Calculations on HfGe8Si7 (F-43m) with DFT (r2SCAN) yield an energy of formation of 0.14 eV/atom.
With r2SCAN+rVV10, we obtain for monoclinic Li$_3$AlVS$_4$ (P2$_1$/m) an energy of formation of -1.32 eV/atom.
Calculations on cubic W$_3$Co$_2$SiC (Fd$\bar{3}$m) with DFT (r2SCAN) yield an energy of formation of -0.23 eV/atom.
With r2SCAN+rVV10, we obtain for K4Ba8SbAs3O4 (Pmm2) an energy of formation of -1.73 eV/atom.
With r2SCAN+rVV10, we obtain for rhombohedral Mg$_3$Te$_4$ (R$\bar{3}$m) an energy of formation of -0.67 eV/atom.
With DFT (r2SCAN), we obtain for rhombohedral ScZrAs$_2$ (R$\bar{3}$m) an energy of formation of -1.45 eV/atom.
Calculations on Sr2BeSb2 (Ibam) with r2SCAN+rVV10 yield an energy of formation of -0.93 eV/atom.
Calculations on monoclinic K$_3$Ba$_2$TaO$_6$ (C2/m) with r2SCAN+rVV10 yield an energy of formation of -2.60 eV/atom.
With DFT (r2SCAN), we obtain for monoclinic Cs$_5$BaPd$_9$Se$_{12}$ (Cm) an energy of formation of -0.89 eV/atom.
With DFT (r2SCAN), we obtain for trigonal MnAlN$_2$ (P3m1) an energy of formation of -0.94 eV/atom.
With DFT (r2SCAN), we obtain for RbSc4Zr3N8 (P2/m) an energy of formation of -1.91 eV/atom.
With DFT (r2SCAN), we obtain for trigonal Pm$_8$Al$_3$N$_6$ (P$\bar{3}$m1) an energy of formation of -1.30 eV/atom.
With r2SCAN+rVV10, we obtain for triclinic Os$_2$SbP$_7$ (P1) an energy of formation of -0.11 eV/atom.
Calculations on Ti2TaNbC4 (P2/c) with DFT (r2SCAN) yield an energy of formation of -0.88 eV/atom.
With DFT (r2SCAN), we obtain for orthorhombic Ho$_2$ScRu$_2$Si$_3$ (Cmcm) an energy of formation of -0.94 eV/atom.
With DFT (r2SCAN), we obtain for tetragonal CuCoS$_2$ (I$\bar{4}$2d) an energy of formation of -0.40 eV/atom.